According to GFN1-xTB (tight binding), orthorhombic InAl3P2As2 (Cmm2) has a cell volume per atom of 22.6 Å^3/atom.
At the HSE06 level, orthorhombic Mg3MnO4 (Cmmm) (remark: not the ground state; doubtful: it includes the strain energy of another functional's geometry) shows a ΔHf of -2.55 eV/atom.
At the HSE06 level, tetragonal BaLuTe2Br (P4/mmm) shows a calculated band gap Eg of 1.39 eV.
According to r²SCAN+D3(BJ), Zr2SSe3 (P-1) (on the lattice of Sn2SSe3) has a calculated band gap Eg of 0.76 eV.
At the GGA-PBEsol level, Na2FeC5N6H4O3 (Pnnm) (-3% biaxial strain in the (001) plane, other dimensions held) shows an average nearest-neighbour interatomic distance of 1.253 Å, a shortest center-to-vertex distance in the Na coordination polyhedron of 2.413 Å and a maximum first-shell bond length around sodium of 2.479 Å.
According to vdW-DF-C09, tetragonal TaNbPt3 (P4mm) (remark: doubtful: it includes the strain energy of another functional's geometry) has a ΔHf of -0.66 eV/atom.
According to PET-OMat-S (machine-learned potential), Cs2TlCl5 (I4mm) has a C11 of 12.27 GPa, a C12 of 5.97 GPa, a C13 of 5.63 GPa, a C33 of 11.54 GPa and a C44 of -1.58 GPa.
According to HSE06, cubic LiBa2O6I (Fm-3m) (remark: doubtful) has a harmonic average of the effective mass of holes over crystal directions of 1.719 mₑ.